monoclinic MgZnGe2O6 (Cm, #8) was studied in PBEsol (remark: doubtful: the cell and its end members may not have kept one structure), where its mixing energy relative to MgGeO3 and ZnGeO3 in the Cm structure equals 8.688 meV atom⁻¹.